GGA-PBE predicts that the (10-10) surface of MgZnO2 in R-3m (5.3 Å film) has an ionization energy of 4.85 eV. PBE+U predicts that the (001) face of zirconium titanate in P2/c, monoclinic (7.6 Å film) has an ionization energy of 5.89 eV. Measurements on KF (Fm-3m) find an ionisation energy of 10.44 eV (photoelectric threshold). r²SCAN predicts that the (001) surface of KF in Fm-3m (16.3 Å film) has an ionization energy of 6.34 eV. RPBE predicts that the (001) face of silver carbonate in P21/m, monoclinic (15.0 Å film) has an ionization energy of 5.88 eV. GGA-PBEsol predicts that the (001) surface of Na5Cl3Br2 in C2/m (12.8 Å film) has an ionization energy of 6.58 eV. HSE06@PBE predicts that the (100) face of Zn3SeTe2 in Imm2, orthorhombic (8.4 Å film) has an ionization energy of 5.88 eV. HSE06@PBE gives the (11-20) face of In2AlSb3 in P3m1, trigonal (9.1 Å film) an ionization energy of 4.96 eV. r²SCAN predicts that a 2D slab of arsenic triselenide has an ionization energy of 5.37 eV.